Calculated properties

gaseous InMeF2, name: difluoro(methyl)indium / binary-encounter-Bethe (BEB) theory on Hartree-Fock orbitals with an ωB97M-V threshold (remark: this method missed its lab check) / peak total electron-impact ionisation cross-section: 8.08 Å²
gaseous GaCl3(py), name: trichloro(pyridine)gallium / binary-encounter-Bethe (BEB) theory on Hartree-Fock orbitals with an ωB97M-V threshold (remark: this method missed its lab check) / peak total electron-impact ionisation cross-section: 22.7 Å²
gaseous MgCl(SH), name: chloro(sulfanyl)magnesium / binary-encounter-Bethe (BEB) theory on G0W0 levels//ωB97X-D3(BJ) (remark: this method missed its lab check) / peak total electron-impact ionisation cross-section: 10.6 Å²
gaseous TaCl5, name: tantalum pentachloride / binary-encounter-Bethe (BEB) theory on G0W0 levels//ωB97X-D3(BJ) (remark: not checked against measurements) / peak total electron-impact ionisation cross-section: 21.0 Å² / energy of the electron-impact ionisation cross-section maximum: 69 eV
gaseous AlMe2(OEt), name: ethoxodimethylaluminium / binary-encounter-Bethe (BEB) theory on G0W0 levels//ωB97X-D3(BJ) (remark: this method missed its lab check) / peak total electron-impact ionisation cross-section: 17.2 Å²
gaseous CrO2(OH)(OtBu), name: (tert-butoxo)(hydroxo)dioxochromium / binary-encounter-Bethe (BEB) theory on Hartree-Fock orbitals with an ωB97M-V threshold (remark: not checked against measurements; its ionization threshold is unsure) / peak total electron-impact ionisation cross-section: 17.8 Å² / energy of the electron-impact ionisation cross-section maximum: 92 eV
gaseous AcOtBu, name: tert-butyl acetate / binary-encounter-Bethe (BEB) theory on G0W0 levels//ωB97X-D3(BJ) (remark: this method missed its lab check) / peak total electron-impact ionisation cross-section: 19.3 Å²
gaseous PH2(vinyl), name: vinylphosphine / binary-encounter-Bethe (BEB) theory on Hartree-Fock orbitals with an ωB97M-V threshold (remark: this method missed its lab check) / peak total electron-impact ionisation cross-section: 9.15 Å²
gaseous SiH(OMe), name: hydrido(methoxo)silicon / binary-encounter-Bethe (BEB) theory on G0W0 levels//ωB97X-D3(BJ) (remark: this method missed its lab check) / peak total electron-impact ionisation cross-section: 8.67 Å²
gaseous FeCl2(CO)2, name: dicarbonyldichloroiron / binary-encounter-Bethe (BEB) theory on G0W0 levels//ωB97X-D3(BJ) (remark: not checked against measurements) / peak total electron-impact ionisation cross-section: 15.8 Å² / energy of the electron-impact ionisation cross-section maximum: 84 eV
gaseous Sn(OMe), name: methoxotin / binary-encounter-Bethe (BEB) theory on G0W0 levels//ωB97X-D3(BJ) (remark: this method missed its lab check) / peak total electron-impact ionisation cross-section: 9.63 Å²
gaseous Zr(NMe2)3(OSiH3), name: tris(dimethylamido)(siloxo)zirconium / binary-encounter-Bethe (BEB) theory on G0W0 levels//ωB97X-D3(BJ) (remark: not checked against measurements) / peak total electron-impact ionisation cross-section: 37.3 Å² / energy of the electron-impact ionisation cross-section maximum: 73 eV
gaseous AsH(iPr), name: hydrido(isopropyl)arsenic / binary-encounter-Bethe (BEB) theory on Hartree-Fock orbitals with an ωB97M-V threshold (remark: this method missed its lab check) / peak total electron-impact ionisation cross-section: 12.5 Å²
gaseous CuO, name: copper monoxide / binary-encounter-Bethe (BEB) theory on G0W0 levels//ωB97X-D3(BJ) (remark: not checked against measurements) / peak total electron-impact ionisation cross-section: 5.74 Å² / energy of the electron-impact ionisation cross-section maximum: 118 eV
gaseous IrCp(NCMe), name: (acetonitrile)(cyclopentadienyl)iridium / binary-encounter-Bethe (BEB) theory on G0W0 levels//ωB97X-D3(BJ) (remark: not checked against measurements) / peak total electron-impact ionisation cross-section: 26.6 Å² / energy of the electron-impact ionisation cross-section maximum: 72 eV
gaseous InCl(OiPr), name: chloro(isopropoxo)indium / binary-encounter-Bethe (BEB) theory on G0W0 levels//ωB97X-D3(BJ) (remark: this method missed its lab check) / peak total electron-impact ionisation cross-section: 18.3 Å²